Relaxed structures from a DFT study of an adatom of Se on the Se face on free-standing monolayer MoSSe (Janus 2H)

They can include metastable forms and reference structures, such as a clean host or a free molecule. Learned potentials proposed many of the starting structures, and made any amorphous part.

A slab (Mo36S36Se37, charge +1, net moment 1 μB), relaxed in HSE06:
109
Lattice="19.289 0 0 -9.6445 16.7047 0 0 0 19" pbc="T T F"
Se 7.978 15.74 6.822
Se 0.009 1.86 8.958
Se 3.217 1.857 8.965
Se 6.43 1.858 8.961
Se 9.643 1.857 8.963
Se 12.852 1.858 8.964
Se 16.064 1.866 8.957
Se -1.609 4.635 8.964
Se 1.61 4.644 8.959
Se 4.825 4.639 8.961
Se 8.035 4.639 8.962
Se 11.249 4.641 8.964
Se 14.463 4.642 8.963
Se -3.216 7.425 8.959
Se 0 7.423 8.959
Se 3.215 7.422 8.959
Se 6.43 7.423 8.963
Se 9.644 7.421 8.964
Se 12.856 7.423 8.962
Se -4.822 10.207 8.959
Se -1.61 10.207 8.958
Se 1.607 10.209 8.957
Se 4.824 10.203 8.959
Se 8.036 10.201 8.964
Se 11.251 10.205 8.964
Se -6.435 12.994 8.964
Se -3.216 12.994 8.958
Se 0 12.992 8.957
Se 3.214 12.992 8.955
Se 6.431 12.981 8.957
Se 9.648 12.979 8.957
Se -8.03 15.782 8.958
Se -4.817 15.777 8.958
Se -1.609 15.777 8.959
Se 1.603 15.78 8.959
Se 4.813 15.784 8.957
Se 8.024 15.768 9.051
Mo 6.43 0.002 10.644
Mo 9.64 -0.002 10.644
Mo 12.854 -0.001 10.647
Mo 1.605 2.793 10.646
Mo 4.823 2.784 10.646
Mo 8.037 2.784 10.646
Mo 11.249 2.787 10.648
Mo 14.463 2.785 10.648
Mo 17.682 2.772 10.646
Mo -3.217 5.572 10.645
Mo 0.002 5.567 10.643
Mo 3.217 5.568 10.644
Mo 6.43 5.568 10.646
Mo 9.64 5.566 10.647
Mo 12.858 5.568 10.647
Mo 4.819 8.35 10.644
Mo 8.038 8.349 10.648
Mo -1.607 8.35 10.642
Mo 1.608 8.354 10.641
Mo 11.251 8.351 10.647
Mo 14.465 8.351 10.644
Mo -6.427 11.133 10.645
Mo -3.216 11.138 10.642
Mo -0.002 11.135 10.641
Mo 3.218 11.136 10.64
Mo 6.427 11.133 10.648
Mo 9.642 11.133 10.649
Mo -4.823 13.923 10.643
Mo -1.606 13.92 10.641
Mo 1.609 13.924 10.64
Mo 4.822 13.92 10.639
Mo 11.243 13.926 10.646
Mo -6.423 16.698 10.646
Mo 0.035 0.021 10.655
Mo 16.036 0.033 10.655
Mo 8.046 13.87 10.655
S 8.034 15.774 12.134
S 0.01 1.866 12.174
S 3.216 1.856 12.16
S 6.43 1.857 12.163
S 9.642 1.854 12.163
S 12.852 1.856 12.165
S 16.067 1.874 12.177
S -1.608 4.637 12.158
S 1.609 4.647 12.163
S 4.824 4.64 12.163
S 8.034 4.638 12.165
S 11.249 4.643 12.165
S 14.466 4.643 12.163
S -3.215 7.427 12.162
S 0.002 7.424 12.159
S 3.212 7.423 12.161
S 6.427 7.423 12.163
S 9.645 7.42 12.165
S 12.858 7.423 12.164
S -4.82 10.207 12.162
S -1.609 10.207 12.158
S 1.608 10.211 12.157
S 4.82 10.204 12.162
S 8.033 10.202 12.166
S 11.254 10.206 12.164
S -6.433 12.993 12.158
S -3.215 12.994 12.159
S 0.003 12.992 12.157
S 3.214 12.992 12.156
S 6.419 12.984 12.169
S 9.657 12.978 12.178
S -8.024 15.781 12.173
S -4.815 15.775 12.163
S -1.61 15.774 12.161
S 1.602 15.777 12.162
S 4.811 15.773 12.169
